| Formula | Space group | System | Method | Remark | ΔE_sub [eV] |
|---|---|---|---|---|---|
| La₃Se₂S | P3̄m1, trigonal | I-on-S substitution, 1 of 4 replaced | SCAN | doubtful: it includes the strain energy of another functional's geometry | 2.70 |
| Ti₃Te | P1, triclinic | Cl-on-Te substitution, 1 of 8 replaced | r²SCAN | - | 0.74 |
| Ca₂InGaN₂ | P4mm, tetragonal | Cd-on-Ga substitution, 1 of 4 replaced | r²SCAN | doubtful | 1.12 |
| CaYAgS₃ | C2/m, monoclinic | As-on-S substitution (next to 4 Ag and 2 Y), 1 of 18 replaced | PBEsol | - | 1.87 |
| Ge₈S₃Se₄Te | Cm, monoclinic | Sb-on-Se substitution (site 2 of 4), 1 of 12 replaced | rev-vdW-DF2 | - | 1.41 |
| Sr10Si10O | C2/m | Ca substituting for Sr (14-fold site), 1 in 20 | rev-vdW-DF2 | doubtful: it includes the strain energy of another functional's geometry | -0.53 |
| LaPtBN | P4/nmm, tetragonal | Zr-on-La substitution, 1 of 8 replaced | r²SCAN | - | 1.40 |
| VNi₂Zn | P4/mmm, tetragonal | Al-on-Zn substitution, 1 of 8 replaced | OFR2 | doubtful: it includes the strain energy of another functional's geometry | -0.65 |
| Al₂MnWO₈ | Cmmm, orthorhombic | Mg-on-Al substitution, 1 of 4 replaced | r2SCAN+rVV10 | - | 2.97 |
| Y₄AlS₃ | Cmmm, orthorhombic | Ga-on-Al substitution, 1 of 4 replaced | r²SCAN | - | -1.11 |
| Ge13Si3 | Cm | Mn substituting for Si (site 2 of 3), 1 in 12 | PBEsol | doubtful | 1.77 |
| CrPd₃Au₂ | P2/m, monoclinic | vanadium-on-Cr substitution, 1 of 4 replaced | r²SCAN | doubtful: it includes the strain energy of another functional's geometry | -0.44 |